Computed values

PBEsol on r²SCAN geometries gives interstitial N (in the electrode's outer plane; nearest its centre are N at 0.0 Å, N at 1.4 Å and Ti at 2.0 Å) in a stack of m-phase HfO₂(010) film between TiN(001) contacts with 7.5 added oxygen atoms per square nanometer (remark: atoms' shifts narrowly missed their lab check; one small model of the interface; includes a wider rearrangement of the stack) an initial-state N 1s binding energy shift due to the defect, for a single atom 1.4 Å from the defect centre of 0.74 eV, a defect-induced Ti 2p XPS binding energy shift in the initial-state approximation for the one atom of the lower-valued of 2 types located 2.0 Å from the center of the defect of -0.35 eV, a defect-induced Ti 2p core-level binding energy shift (initial-state approximation, single atom at 2.0 Å from the defect centre, higher-valued of 2 groups there) of -0.12 eV, an initial-state Ti 2p binding energy shift due to the defect, for a single atom 2.2 Å from the defect centre of -0.36 eV, an initial-state N 1s binding energy shift due to the defect, for a single atom 2.5 Å from the defect centre of -0.10 eV and an initial-state Ti 2p binding energy shift due to the defect, for a single atom 2.7 Å from the defect centre of -0.43 eV. PBEsol on HSE06 geometries predicts that interstitial H (charge +1; 5.4 Å into the GaN from the interface at the N face (000-1) of GaN; nearest its centre are H at 0.0 Å, N at 1.0 Å and Ga at 1.9 Å) in a stack of Al₂SiO₅/GaN(0001) (remark: atoms' shifts narrowly missed their lab check; one small model of the interface) has an initial-state contribution to the defect-induced N 1s binding-energy shift ΔEB, averaged over 2 atoms at a distance of 2.8 Å from the defect center of 0.58 eV, an initial-state contribution to the defect-induced N 1s binding-energy shift ΔEB, averaged over 2 atoms at a distance of 3.1 Å from the defect center of 0.34 eV, an initial-state Ga 2p binding energy shift due to the defect, for a single atom 3.2 Å from the defect centre of 0.38 eV, an initial-state N 1s binding energy shift due to the defect, for a single atom 3.2 Å from the defect centre of 0.33 eV, an initial-state Ga 2p binding energy shift due to the defect, for a single atom 3.3 Å from the defect centre of 0.37 eV and an initial-state N 1s binding energy shift due to the defect, for a single atom 3.3 Å from the defect centre of 0.32 eV.